First-principles data

Formula, Space group, Case, Method, Result
MgCd3Ir4Rh4Al4, No. 215, -, PET-OMat-S (machine-learned potential), bulk modulus 180 GPa
Fe5Al8 intermetallic, No. 217, "Ga substitutional on Al (Ga(Al)) (12-fold site), 1 in 16", HISS, density of states within about 0.4 eV of the Fermi level 0.259 states/eV per atom; spin polarisation near the Fermi level -1.97 %; net spin moment of the cell 24.72 μB; largest spin moment on one atom 2.899 μB
tantalum vanadium molybdenum carbide (TaVMoC2), No. 160, -, DFT-PBEsol, elastic constant C33 465.0 GPa; elastic constant C44 144.2 GPa; Poisson's ratio (Hill average) 0.281; longitudinal speed of sound in a polycrystal 6.799 km/s; transverse speed of sound in a polycrystal 3.751 km/s; elastic Debye temperature 555.6 K
Ti12NiAl3 intermetallic, No. 123, "Cd substitutional on Al (Cd(Al)) (site 2 of 2), 1 in 6", DFT-r2SCAN, density of states within about 0.4 eV of the Fermi level 1.202 states/eV per atom